First-principles data

| Compound | Symmetry | System | Theory | Remark | Result |
|---|---|---|---|---|---|
| SiO₂ | - | struck O lattice atom, α-quartz phase, primary knock-on atom with 2 bonds to Si, 180 atoms, T = 0 K, initial velocity along [0.45 0.55 -1 -0.62] at 48° to one of its bond vectors, aimed 0.6 Å off the O atom 4.5 Å ahead | r2SCAN molecular dynamics | this method missed its lab check in oxides; from the kinematics of one head-on collision with a free atom | kinematic threshold energy Eth of incident Xe ions for any lasting lattice damage 55.8 eV; electron beam energy threshold for any lasting displacement damage 139 keV |
| the reaction Ru(C6H6)(tmm)* → Ru(cyclo[CCHCHCHCHCH])(tmm)* + H* on Ru(0001) | - | tmm: trimethylenemethane | harmonic transition-state theory on optB88-vdW//rev-vdW-DF2 | the same calculation in rev-vdW-DF2 missed its lab check on barriers | log10 of the forward rate constant in s⁻¹ at 200 °C 5.7; log10 of the forward rate constant in s⁻¹ at 300 °C 6.9; log10 of the forward rate constant in s⁻¹ at 400 °C 7.7; log10 kb (s⁻¹ per site, unit coverages) at 300 °C -18.8; log10 of the reactive sticking coefficient at 300 °C 0.0 |
| ZrO₂ | Pca2₁ | S replacing O, site 4a, local environment Zr: 3, O: 1, mean bond length at the site 2.23 Å | HSE06 | the host's gap may be too narrow | (+4/+2) transition level above the valence band 1.52 eV; (+4/+2) transition level below the conduction band 4.01 eV; (+2/0) transition level above the valence band 2.01 eV; (+2/0) transition level below the conduction band 3.51 eV |
| H-decorated •Ge≡Ge_3 center in the near-interface region of a HfO₂/Ge(001) stack | - | 0.6 Å deep in Ge, interface 2, bottom Ge(001)/HfO₂ interface | HISS | one site in one model; shallow levels aren't counted; a lower structure may be missing | defect charge stable across the Ge bandgap 0.00 e |
| F atom loss from gaseous C₂F₂ to form C₂F | - | parent molecule: difluoroacetylene | ωB97M-V//ωB97X-D3(BJ) | not checked against measurements | bond dissociation energy at 0 K 5.35 eV |
| NH₃ adsorbed on (111)-oriented rhodium after prior adsorption of 1.3 C₅H₅ groups per nm² | - | 1.57 nm² of surface per periodic cell | r2SCAN+rVV10//rev-vdW-DF2 | the same calculation in rev-vdW-DF2 missed its lab check on clean surfaces; the slab's lower magnetic state isn't used; the clean surface's cell may differ in width | ΔΔE_ads vs. clean surface (positive = weaker binding) 0.17 eV |
| bare α-Al2O3(0001) | - | F atom (in CF; bonded to C) of reacted CF2 (split into CF (on Al and O) and F (on Al)), coverage 0.73 per nm² | r2SCAN ΔSCF on r2SCAN+rVV10 geometries | its lab check passed, but had no case like this; other products may be lower | binding energy Eb of the fluorine 1s level with respect to the vacuum level of the surface without adsorbates (calibrated to one measured line) 692.67 eV |
| O in place of one Ni atom in the top plane of the Ni-terminated δ-Ni2Si(100) surface | - | axes b < a < c, O relaxes off the site | RPBE on rescaled rev-vdW-DF2 geometries | the same calculation in rev-vdW-DF2 missed its lab check on pure metals; the clean slab may be magnetic | E_sub (O vs. H₂O(g) − H₂(g), Ni vs. FM solid Ni) 0.74 eV |